Computed values

| Crystal | System | Method | Remark | Result |
|---|---|---|---|---|
| hydroxylated monoclinic HfO2(-111) with 2.3 terminal OH, 2.3 bridging OH and 2.3 H2O per nm², with O2 adsorbed | associative (non-dissociative) adsorption at 0.76 nm⁻² | RPBE-D3//r2SCAN+rVV10 | not checked against measurements | adsorption energy (negative if bound) -0.09 eV |
| wurtzite ZnO with Na on 4.17% of the cation sites and Al on 4.17% of the cation sites | stress-free, one quasi-random Zn44Na2Al2O48 cell | r2SCAN+rVV10 | - | mean Born effective charge of O (perpendicular to c) -2.05 e; mean Born effective charge of O (along c) -2.10 e |